We ran vdW-DF3-opt2 on Zn3Si2GeP6 (space group C2) and found that its energy relative to the composition-weighted average of ZnGeP2 and ZnSiP2 in their P-4m2 forms is 0.031 meV/atom.